DFT results

PBEsol run on ordered In₀.₅Ga₀.₅N (P3m1), uniaxial strain ε = +0.75% along [11̄00] (remark: without LO-TO splitting) finished: maximum zone-center phonon frequency (no LO-TO splitting) = 643 1/cm
PBEsol run on Ti₃O (P312), biaxial ε_∥ = -1%, (0001) plane finished: D(E) averaged from about 0.4 eV below to about 0.4 eV above E_F = 0.621 states/eV per atom, strain energy E_s = 2.843 meV per atom, mean biaxial stress (tension positive) = -3.469 GPa
RPBE run on LaFe₃Sn₂ (P6/mmm) finished: D(E) averaged from about 0.2 eV below to about 0.2 eV above E_F = 0.921 states/eV per atom, spin polarization ratio near the Fermi energy = -17.25 %, maximum spin magnetic moment on a single atom = 2.351 μB
LDA run on 2H-WSe₂, +1% biaxial strain in (0001), no Poisson relaxation finished: ε_s = 13 [experiment: unstrained WSe2 (P63/mmc): static permittivity = 9 (along c)]
AM05 run on Mg₂HfGeO₆ (R3) (remark: doubtful) finished: directional harmonic mean hole mass ⟨1/m_h*⟩⁻¹ = 4.180 m₀
SevenNet-l3i5 (machine-learned potential) run on RbCuMnS₂ (I4̄m2), biaxial ε_∥ = -1%, (100) plane finished: strain energy E_s = 0.814 meV per atom, mean biaxial stress (tension positive) = -0.598 GPa
LDA run on TiSn2 (I4/mcm) (remark: doubtful: it includes the strain energy of another functional's geometry) finished: ΔH_f = -0.3 eV atom⁻¹
PBEsol run on ordered Sn₀.₂₅Si₀.₇₅O₂ (Pmmm), +2% biaxial strain in (001), no Poisson relaxation finished: avg. NN distance r_NN = 1.835 Å, d_min(Si–first shell) = 1.754 Å, distance from silicon to the furthest atom in its first coordination sphere = 1.947 Å